Calculated properties

Q: What does detailed balance with unit sticking on optB88-vdW//rev-vdW-DF2 give for AlH$_2$F on aluminum-terminated D0₂₃-structured ZrAl$_3$(110) (remark: the same calculation in rev-vdW-DF2 missed its lab check on binding energies)?
A: The base-10 logarithm of the desorption rate constant in s⁻¹ at 200 °C is -3.6, the base-10 logarithm of the desorption rate constant in s⁻¹ at 300 °C is 0.0 and the base-10 logarithm of the desorption rate constant in s⁻¹ at 400 °C is 2.5.

Task: estimate the detailed balance with unit sticking on rev-vdW-DF2 result for Al(C$_2$H$_5$)$_2$F* on Al/Ru-terminated RuAl(110) (remark: this method missed its lab check on binding energies).
Answer: base-10 logarithm of the desorption rate constant in s⁻¹ at 200 °C -2.4, base-10 logarithm of the desorption rate constant in s⁻¹ at 300 °C 1.3 and base-10 logarithm of the desorption rate constant in s⁻¹ at 400 °C 3.9

Q: What does detailed balance with unit sticking on RPBE//rev-vdW-DF2 give for atomic Cl surface species on the Al-terminated (10-11) face of Ni$_2$Al$_3$ (remark: the same calculation in rev-vdW-DF2 missed its lab check on binding energies)?
A: The base-10 logarithm of the desorption rate constant in s⁻¹ at 200 °C is -27.9, the base-10 logarithm of the desorption rate constant in s⁻¹ at 300 °C is -20.6 and the base-10 logarithm of the desorption rate constant in s⁻¹ at 400 °C is -15.4.

Q: What does detailed balance with unit sticking on r²SCAN+rVV10//rev-vdW-DF2 give for HF adsorbed on Al/Cu-terminated η2-CuAl(001) (axes b < c < a) (remark: the same calculation in rev-vdW-DF2 missed its lab check on binding energies)?
A: The base-10 logarithm of the desorption rate constant in s⁻¹ at 200 °C is 9.7, the base-10 logarithm of the desorption rate constant in s⁻¹ at 300 °C is 10.6 and the base-10 logarithm of the desorption rate constant in s⁻¹ at 400 °C is 11.2.